Computed values

rhombohedral InGa3AlSb5 (#160), biaxial ε∥ = +1%, (0001) plane
functional: PET-OMAD-S+D3(BJ) (machine-learned potential)
atomic volume: 29 Å^3/atom

rhombohedral GaAlAsSb (#160), +3% equibiaxial strain in (0001), other strain components zero
functional: PBE
remark: doubtful: it includes the strain energy of another functional's geometry
strain energy: -1.130 meV atom⁻¹